{"compound": "Ba2Au5In3", "space_group": "P-4m2", "method": "r2SCAN meta-GGA", "resistivity times mean free path along worst axis [×10⁻¹⁶ Ω m²]": 58.6}
{"compound": "tetragonal Ni3CoSc2Si4", "space_group": "P-4m2, No. 115", "method": "r2SCAN meta-GGA", "elastic constant (C11) [GPa]": 250, "elastic constant (C12) [GPa]": 78.4, "elastic constant (C13) [GPa]": 134, "elastic constant (C33) [GPa]": 241, "elastic constant (C44) [GPa]": 83.0, "elastic constant (C66) [GPa]": 71.2}